First-principles data

Cd3Zn2STe4 (space group Cm) (at 1 GPa) was studied in TASK, where its computed band gap E_g equals 2.0 eV. Mo2In2C (space group P63/mmc) (+1% equibiaxial strain in (0001)) was studied in r2SCAN, where its computed band gap E_g equals 0.0 eV. Within HSE06+D3(BJ), AuC4P3 (space group Ima2) is found to have a computed band gap E_g of 0.0 eV. Within HSEsol, KFeAlH6 (space group P312) is found to have a computed band gap E_g of 3.4 eV. KNaCu2S2 (space group Pmma) (ordered, space group Cm, 57% unlike pairs) was studied in HSE06, where its computed band gap E_g equals 1.5 eV. MoPt (space group Pmma) (+1% uniaxial strain along [100], other dimensions held) was studied in r2SCAN, where its computed band gap E_g equals 0.0 eV. Within rVV10, CrPd2Ag (space group P4/mmm) (at 16 GPa) is found to have a computed band gap E_g of 0.0 eV. Tl3NbO4 (space group I-42m) was studied in LDA, where its computed band gap E_g equals 1.5 eV.